Computed values

Formula, Space group, Case, Method, Remark, Formation energy E_f [eV]
NbW3Si8, P4/mmm, "neutral Si vacancy (site 2 of 4), 48-atom cell, from the pure elements", PET-OMat-S (machine-learned potential), -, 2.53
Zn4Mg3O7, No. 146, "neutral Mg vacancy defect, 28-atom cell, from the pure elements", PBEsol, -, 8.28
La2Cl5At, No. 6, "neutral Cl vacancy defect (site 5 of 5), 32-atom cell, from the pure elements", PBEsol, -, 3.93
Cu4PdCa2Ge3, No. 115, "neutral native Ge interstitial, 30-atom cell, from the pure elements", HSE06, doubtful: it includes the strain energy of another functional's geometry, 1.23
Ta3Ni, Pm-3n, "neutral Ni vacancy, 32-atom cell, Ni-rich", HSE06, doubtful: it includes the strain energy of another functional's geometry, 3.81
PdMoTi2, No. 225, "neutral N interstitial, 32-atom cell, from the pure elements", MS0, doubtful: it includes the strain energy of another functional's geometry, -0.13
Ag2KSbSe4, No. 121, "neutral Se vacancy defect, 32-atom cell, from the pure elements", HSE06, doubtful: it includes the strain energy of another functional's geometry, 0.43
Ge3Si5C6, Cm, "neutral Ge vacancy (next to 3 C), 42-atom cell, from the pure elements", r2SCAN, -, 2.31
AuPd2Si4, No. 166, "neutral Pd vacancy defect, 28-atom cell, from the pure elements", r2SCAN, -, 1.69
SnAl4Pt3La2, No. 115, "neutral Al-on-Pt antisite defect (4-fold site), 30-atom cell, from the pure elements", PBEsol, -, 1.14
Cu4IrHf, No. 216, "neutral H interstitial, 24-atom cell, from the pure elements", PET-OMat-S (machine-learned potential), -, 0.05
GaRbCs2F6, No. 225, "neutral Rb-on-Cs antisite defect, 40-atom cell, from the pure elements", r2SCAN+D3(BJ), -, 0.22
In4Ga4Se7Te, P1, "neutral Te-on-In antisite (site 4 of 4), 32-atom cell, from the pure elements", LDA, doubtful: it includes the strain energy of another functional's geometry, 2.21
AgBiW2O8, C2/m, "neutral W vacancy (4-fold site), 24-atom cell, from the pure elements", HSE06, doubtful: it includes the strain energy of another functional's geometry, 15.60
scandium monoselenide, No. 194, "neutral Se vacancy defect, 36-atom cell, Sc-rich", LDA, doubtful: it includes the strain energy of another functional's geometry, 1.26
LaCa4Sr2, No. 156, "neutral Sr-on-La antisite defect, 28-atom cell, from the pure elements", r2SCAN+SOC, -, 0.03